HSE06 run on Cs3Sn2I2Cl5 [I4/mmm, No. 139] finished: energy of formation = -1.49 eV per atom
PBE0 run on Bi6MgZr6F44 [F-43m, No. 216] finished: volume = 18.8 Å³ per atom
r²SCAN+U+rVV10 run on FeTiO3 [P-1] finished: calculated band gap = 1.95 eV
r²SCAN+D4 run on SiI2ClF5 [P1, No. 1] finished: energy of formation = -2.05 eV per atom